Computed values

Within PET-OMat-S (machine-learned potential), Th3P4-type trititanium tetranitride (I-43d) is found to have a lowest Γ-point phonon frequency excluding acoustic modes (imaginary reported as negative) of 119.3 cm⁻¹.